Simulation summary

## the reaction TiI4* → TiI3* + I* on Al-terminated Al3Ti(110) precovered with 17.1 Al per nm², 1.4 nm² cell
rev-vdW-DF2 results
remark: the saddle has no imaginary mode on a rigid slab
transition-state Ti–I bond length for the bond being broken: 3.32 Å
Bader charge on the adsorbate in the transition state (net): -1.46 e
E_ZPE(TS) − E_ZPE(IS): 0.00 eV